LiAuF6 (No. 148) / r²SCAN+SOC / formation energy -1.67 eV/atom
PbMnAg2Se4 (No. 121) / PET-OMat-S (machine-learned potential) / formation energy -0.26 eV/atom
Ni2SrSb2 (No. 164) / DFT (r2SCAN) / formation energy -0.45 eV/atom
Pd5AgV2 (No. 139) / DFT (r2SCAN) (remark: not the ground state) / formation energy -0.19 eV/atom
Na4CuNCl2 (Immm) / hybrid DFT (HSE06) (remark: doubtful: it includes the strain energy of another functional's geometry) / formation energy -0.92 eV/atom
GaPdZr2 (No. 123) / hybrid DFT (HSE06) (remark: doubtful: it includes the strain energy of another functional's geometry) / formation energy -0.64 eV/atom
Au2GeSb (No. 160) / DFT (r2SCAN) / formation energy 0.10 eV/atom
PtSiGe (No. 31) / DFT-LDA / formation energy -0.44 eV/atom
ThCaRb2Se4 (No. 10) / PET-MAD-S 1.6+D3(BJ) (machine-learned potential) / formation energy -2.00 eV/atom
AlGaNSb (No. 160) / rVV10 (remark: doubtful: it includes the strain energy of another functional's geometry) / formation energy -0.26 eV/atom
ZrScP (No. 129) / MS-PBEl / formation energy -1.03 eV/atom
In4AgNi (No. 123) / hybrid DFT (HSE06) / formation energy -0.11 eV/atom
Ni3Sn-type AlLa3 (No. 194) / DFT-LDA (remark: doubtful: it includes the strain energy of another functional's geometry) / formation energy -0.19 eV/atom
TiZrZn2 (Fm-3m) / revTPSS / formation energy -0.25 eV/atom
ZrYBa2O6 (No. 12) / DFT (r2SCAN) / formation energy -3.28 eV/atom
Al4AsN3 (No. 156) / PET-OMat-S (machine-learned potential) / formation energy -0.94 eV/atom
Al2PtPd (P4/mmm) / DFT-LDA / formation energy -0.93 eV/atom
GaIn3Li4 (No. 123) / DFT (PBEsol) / formation energy -0.29 eV/atom
VNa3S2Se2 (No. 42) / r²SCAN+rVV10 / formation energy -1.18 eV/atom
AlZnRh2 (No. 123) / MS-PBEl / formation energy -0.84 eV/atom
VNb2B4 (No. 71) / DFT (r2SCAN) / formation energy -0.78 eV/atom
Mo2TaHf (No. 123) / hybrid DFT (HSE06) / formation energy -0.01 eV/atom
Cu8Se3O (No. 216) / DFT (PBEsol) / formation energy 0.15 eV/atom
Pd2Cu2InSn (I4mm) / vdW-DF-cx (remark: doubtful: it includes the strain energy of another functional's geometry) / formation energy -0.22 eV/atom